Ag₂HgSiSe₃S (space group Cm) | r2SCAN+rVV10 | net magnetic moment μ 0.00 μ_B/atom
Ba2LuSbO6 (space group Fm-3m) | r²SCAN | calculated min. direct gap 4.40 eV